Simulation summary

Formula; Symmetry; Case; Functional; Ionization potential [eV]
rhombohedral Cu3S3TeV; R3m, #160; (11-20) surface, terminated by Cu over S, from the bulk band edges; HSE06; 4.95
monoclinic B2LaLiO6Rb2; P2_1/c, #14; (0 1 0) surface, terminated by 2 O over B, from the bulk band edges; r2SCAN; 5.56
BaAl2Se4; P4/nbm; (110) surface, ending in half a plane of Ba over Se, from the bulk band edges; HSE06; 4.64
monoclinic B2Ba2CdO6; C2/m, #12; (2 0 -1) surface, terminated by O over B, from the bulk band edges; r2SCAN; 5.61
monoclinic O4TiV; C2/m, #12; (0 1 0) surface, terminated by O4TiV over O4TiV, from the bulk band edges; r2SCAN+U; 5.84
trigonal Ba3O9Ta2V; P-3m1, #164; (01-12) surface, terminated by a half-occupied layer of O over BaTaO, from the bulk band edges; HSE06; 3.34
tetragonal BiCa2; I4/mmm, #139; (1 1 0) surface, terminated by a half-occupied layer of Ca over CaBi, from the bulk band edges; HSE06; 2.49
tetragonal Ag2CuPS4; I-4, #82; (0 0 1) surface, terminated by Cu (out of AgCu) over 2 S, from the bulk band edges; r2SCAN; 5.34
hexagonal AsLi3; P6_3/mmc, #194; (10-10) surface, terminated by a half-occupied layer of Li over Li2As, from the bulk band edges; HSE06; 3.24
monoclinic Ca2MoNbO6; C2/m, #12; (1 1 -1) surface, terminated by O over NbMoO2, from the bulk band edges; HSE06; 4.14
CuSb2F12; P-1; (010) surface, ending in half a plane of Cu over 6 F, from the bulk band edges; r2SCAN+rVV10; 9.27
LiBeP; P4/nmm; (100) surface, ending in LiBeP over LiBeP, from the bulk band edges; r2SCAN; 4.62
trigonal AsMoO6Sr; P312, #149; (2-1-12) surface, terminated by O over O, O and SrMoAs, from the bulk band edges; r2SCAN+U; 5.82
monoclinic CrF4; C2/c, #15; (1 0 0) surface, terminated by F over F and CrF, from the bulk band edges; r2SCAN+U+rVV10; 9.38
monoclinic As4Ge2Sr3; P2_1/c, #14; (1 0 -1) surface, terminated by Ge over GeAs, from the bulk band edges; r2SCAN+rVV10; 4.05
triclinic CoF12O4S2Sb2; P-1, #2; (0 1 0) surface, terminated by F over F and S, from the bulk band edges; r2SCAN+U+rVV10; 8.42
KCN; Pmmn; (100) surface, ending in half a plane of KCN over KCN, from the bulk band edges; r2SCAN; 6.31
SrCrF4; I4/mcm; (101) surface, ending in F over Sr, from the bulk band edges; r2SCAN+U; 3.80
rhombohedral Ba3IrO6Sr; R-3c, #167; (02-21) surface, terminated by O over BaSrO (out of BaSrO2) and O, from the bulk band edges; HSE06; 3.14
tetragonal Ca3MgTe4; P4/mmm, #123; (0 0 1) surface, terminated by CaTe over CaTe and MgTe, from the bulk band edges; r2SCAN+rVV10; 4.69
orthorhombic Ag3Se2TaTe2; Cmm2, #35; (0 0 1) surface, terminated by a half-occupied layer of Ag over 2 Te, from the bulk band edges; r2SCAN+rVV10; 4.50
Sr6CaZr(BO3)6; R-3; (3-2-12) surface, ending in O over O, from the bulk band edges; HSE06; 7.02
monoclinic AgAuO4Sr2; C2/m, #12; (0 1 0) surface, terminated by AgAuO2 over O, from the bulk band edges; r2SCAN; 6.26
orthorhombic Cd4SeTe3; Pmm2, #25; (1 0 0) surface, terminated by Cd2TeSe over Cd2Te2, from the bulk band edges; HSE06; 5.75
monoclinic BF5Fe; C2/c, #15; (0 0 1) surface, terminated by a half-occupied layer of Fe over F, from the bulk band edges; HSE06; 7.10
hexagonal C3CoN3Sr3; P6_3/m, #176; (10-10) surface, terminated by N over Sr, from the bulk band edges; HSE06; 2.63
tetragonal MnSn4Te5; I4, #79; (1 0 0) surface, terminated by Te over Sn, from the bulk band edges; HSE06; 4.22
La3NiAlS7; P63; (11-20) surface, ending in La over La, from the bulk band edges; HSE06; 4.69
tetragonal Be5Se2Te3; I-4m2, #119; (0 0 1) surface, terminated by a half-occupied layer of Be over Se, Be and Te, from the bulk band edges; HSE06; 5.64
chiolite (Al3F14Na5); -; (1 0 1) surface, terminated by F over F and F, from the bulk band edges; HSE06; 10.52
orthorhombic CsO4Re; -; (1 0 1) surface, terminated by O over O, Re, O, ReO2, 2 O and Cs, from the bulk band edges; r2SCAN; 8.90
orthorhombic In2STe2; Imm2, #44; (1 1 0) surface, terminated by Te over In, from the bulk band edges; HSE06; 6.22